Computed values

Task: estimate the r²SCAN ΔSCF on r²SCAN+rVV10 geometries result for an N atom (bonded to 3 C, and to Hf of the surface) of intact adsorbed NMe3 on clean monoclinic HfO2(-111) slab (adsorption density 0.76 nm⁻²) (remark: its lab check passed, but had no case like this).
Answer: BE(N 1s) relative to E_vac of the surface prior to adsorption (single-line experimental calibration) 405.53 eV

Task: estimate the DD-r²SCAN result for the point defect Cd_Mg in MgO (net spin moment: 1 μB for charge +1, 0 μB for charge 0) (remark: such values missed their lab check).
Answer: emission FWHM at 0 K for electron capture in charge state +1 0.67 eV

Q: What does r²SCAN ΔSCF give for a Ga atom (with a share of the trapped electrons; neighbours O at 1.94, 1.96 and 1.97 Å; nearest metal Zn at 2.61 Å; 1.34 Å from the defect) at an O vacancy (charge 0; the missing O was bonded to 2 Ga and 1 Zn; nearest metals Ga at 1.3 Å, Zn at 1.9 Å, Ga at 2.7 Å, Zn at 2.8 Å and In at 3.4 Å) in amorphous InGaZnO_x (In/Ga/Zn molar ratio 2/1/2) (remark: not checked against measurements; a learned potential made the glass; includes a lasting rearrangement of the glass)?
A: The gallium 2p core-level binding energy minus its mean value in the film without defects is -0.39 eV.

Task: estimate the r²SCAN+rVV10 result for GaN(0001) with 3.8 × 10¹⁴ HF/cm² adsorbed on an initial termination of 75% Ga–NH2 and 25% Ga–NH3 (1.05 nm² supercell) (remark: from a provisional projection; the polar slab has an unscreened field).
Answer: ICOHP(H-N), mean for added H bonded to 1 N -8.81 eV and ICOBI_avg (H–N) for added H with 1 H–N bonds 0.90

Task: estimate the r²SCAN on HSE06 geometries result for the point defect Ir_Ti in rutile TiO2 (charge +2, spin 3/2, about D2h symmetry, nucleus: Ti with 6 O at 1.93 to 2.06 Å, 3.63 Å from the atom with the most spin, mean of 4 alike) (remark: hardly checked against measurements for such a metal; in a test radical the isotropic part was over 25% off the all-electron value).
Answer: A_iso(⁴⁷Ti) -0.64 MHz and ⁴⁷Ti anisotropic hyperfine coupling b (A∥ = a + 2b) -0.16 MHz

Q: What does HSE06-D3(BJ)//r²SCAN+rVV10 with a CCSD(T) cluster correction give for the etch step (*O)2SiF2 + HF(g) → (*O)SiF3 + *OH (HF breaking the Si-O back bond; once the site has reacted with 1 HF) on α-quartz SiO2(10-10) with 7.6 vicinal silanols per nm² (1.31 nm² cell) (remark: r2SCAN+rVV10 missed its lab check on barriers)?
A: The E(TS) − E(adsorbed reactants) is 1.79 eV, the ETS (relative to separated reactants) is 1.09 eV and the backward barrier is 1.32 eV.

Task: estimate the RPBE//r²SCAN+rVV10 result for the reaction Si2H6(g) → Si2H5* + H* (dissociative adsorption; Si2H5 goes to the Ge atom and H to the B atom) at the two atoms of one dimer (bare Ge and bare B) on clean Ge(001)-(2×1) (2.56 nm² supercell) (remark: r2SCAN+rVV10 missed its lab check on barriers; a barrierless path may exist; one fragment hasn't reached its own site).
Answer: surface reaction barrier from the adsorbed reactant, E_act 0.04 eV, TS energy vs. separated reactants 0.45 eV and energetic span of the reaction path (largest rise from any state to a later one) 0.45 eV

Task: estimate the ωB97M-V//ωB97X-D3(BJ) result for the insertion channel of the gas-phase SiHCl + WOF4 reaction leading to WO(SiHClF)F3 (remark: this method missed its lab check on transition metals' reaction enthalpies).
Answer: ΔH of reaction at 298 K -187.5 kJ/mol, free enthalpy of reaction ΔrG at 100 °C and 1 bar -130.4 kJ/mol, free enthalpy of reaction ΔrG at 200 °C and 1 bar -114.3 kJ/mol, free enthalpy of reaction ΔrG at 300 °C and 1 bar -98.2 kJ/mol and free enthalpy of reaction ΔrG at 400 °C and 1 bar -82.2 kJ/mol

Q: What does DD-PBE0 on r²SCAN geometries give for one W interstitial in porous carbon-doped oxide (SiCOH) with a methyl-to-Si ratio of 2/3 (total cell charge 0, mean over cells of the lowest-energy site) (remark: not checked against measurements; the glass is a bond-switching model; this method may prefer other sites)?
A: The solution energy with a gas-phase W atom as reference is -1.55 eV.

Q: What does hybrid DFT (HSE06) give for the Ge_Al–Li_Al center in AlN (global-minimum configuration found for each charge state) (remark: not checked against measurements)?
A: The relaxation volume in charge state 0 is 3.6 Å3, the strain derivative of the formation energy in charge state 0 under tensile biaxial strain in the (001) plane is -108 meV/%, the strain sensitivity of the defect formation energy under [100] uniaxial tensile stress, signed minimum over orientations (q = 0) is -40 meV/% and the highest slope of formation energy vs. tensile strain among defect orientations, uniaxial stress along [100], charge 0 is -38 meV/%.

Task: estimate the harmonic transition-state theory on rev-vdW-DF2 result for F loss from SiFN(CH3)2* to give SiN(CH3)2* and F* on the Si-terminated (210) facet of HfSi (axis convention b < c < a) (remark: this method missed its lab check on barriers).
Answer: log10 k_fwd (s⁻¹) at 200 °C 7.4, log10 k_fwd (s⁻¹) at 300 °C 8.4, log10 k_fwd (s⁻¹) at 400 °C 9.1 and log10 of the reverse reaction rate per site in s⁻¹ at unit coverages and 300 °C 6.9

Task: estimate the HSE06 on r²SCAN geometries result for the O atom (of those within 4 Å) whose 1s level changes most at interstitial H (charge -1) in a-InGaO (In:Ga = 1:5) (remark: such values missed their lab check; a learned potential made the glass; some sites include a lasting rearrangement of the glass; most sites probably have a lower form).
Answer: mean abs(C_Q) of ¹⁷O over 32 sites 5.21 MHz, ¹⁷O NMR quadrupolar coupling magnitude abs(C_Q), lowest of 32 sites 2.36 MHz, largest absolute ¹⁷O quadrupole coupling constant C_Q among 32 sites 6.96 MHz, 1σ variation over 32 sites in the unsigned ¹⁷O NMR quadrupolar coupling C_Q 1.22 MHz, size of the quadrupole coupling C_Q of ¹⁷O, mean over the 14 sites where it's bonded to 3 Ga 5.60 MHz and ¹⁷O C_Q magnitude (mean of the 3 sites with 2 In and 1 Ga neighbors) 5.09 MHz

Q: What does HSE06 ΔSCF on r²SCAN+rVV10 geometries give for a surface O atom (bonded to H and In, and to In of the adsorbate; accepting an H bond from O, donating an H bond to O; 0.9 Å above the adsorbate-free surface's top heavy atom) beside the adsorbed product of the step O-InMe2* + O3 → O-InMe(CH2-OOOH)* (earlier: InMe3 binds at O-H and loses Me as CH4) on surface-hydroxylated bixbyite-structured In2O3(111) bearing 3.4 bridge-bonded OH per nm² (adsorption density 0.56 nm⁻²) (remark: its lab check passed, but had no case like this; the product may have lower forms)?
A: The BE(O 1s) relative to E_vac of the surface prior to adsorption (single-line experimental calibration) is 535.97 eV and the ΔBE(O 1s) vs. the substrate peak is 2.15 eV.

Q: What does r²SCAN molecular dynamics give for one impact of a neutral 25 eV Kr atom on Si(100)-2×1 fully covered by H-Si-Si-H dimers (incident along the surface normal, on a trajectory passing 1.92 Å from the Si atom 1.2 Å below the top and 0.14 Å from the Si atom 2.5 Å below the top, substrate at 0 K, at the moment of maximum force on the projectile) (remark: the slab is thin for this impact; one trajectory, not a mean)?
A: The depth z of the projectile (z = 0 at the topmost host atom, z > 0 below) is 0.89 Å.

Task: estimate the DFT-PBEsol result for the band of the symmetric N-H stretch of weakly hydrogen-bonded NH2 bonded to Si (one mode per cell) at the reacting site after the step N-H* + HfCl4 → N-HfCl3* + HCl on β-Si3N4(10-10) with surface densities of 4.5 nm⁻² for NH2 and 4.5 nm⁻² for NH (1.3 nm² surface cell) (remark: not checked against measurements; the product may have lower forms).
Answer: per-cell infrared absorption intensity for light polarized normal to the surface 1.8 km/mol

Task: estimate the DFT (r2SCAN) result for an In atom (bonded to 6 O; to 5 O without the defect; 3.41 Å from the defect) at an O vacancy holding one H (charge -1; as H on metal; the missing O was bonded to 1 In and 2 Ga; nearest metals Ga at 1.8 Å, In at 2.4 Å, Ga at 2.8 Å, In at 3.4 Å and Ga at 3.5 Å) in amorphous In-Ga-Zn oxide (In:Ga:Zn = 3:2:1) (remark: not checked against measurements; a learned potential made the glass; it may ionize in a larger cell; metals trap two of the electrons, and in HSE06 such forms are almost never as stable as charge +1; without the cell's charged background, about 0.2 eV higher per unit of positive charge; with the core hole its sign may differ).
Answer: In 1s XPS binding energy shift (initial-state approximation) referenced to the mean of all In sites in the defect-free film -0.17 eV and initial-state ΔBE(In 1s) vs. the same atom without the defect -0.29 eV